Within PBEsol, one adsorbed Mo atom at a step along the close-packed direction of Mo(110) with an alternating Mo–Ti edge (remark: the same calculation in r2SCAN+rVV10 missed its lab check on barriers; the adatom is metastable, as it's lower once it enters or rearranges the surface; the added element's arrangement is assumed) is found to have an energy barrier for adatom hops across the upper terrace of 0.712 eV, a diffusion barrier for hopping along the lower step edge of 0.739 eV, an activation energy for hopping down over the step edge, starting at the upper edge of 2.271 eV, an Ehrlich–Schwöbel barrier via hopping (saddle-point energy at the step minus that on the terrace) of 1.781 eV, a push-out barrier for step descent, from the upper edge of 0.680 eV and an Ehrlich–Schwoebel barrier for exchange (step-descent saddle energy minus terrace saddle energy) of 0.189 eV.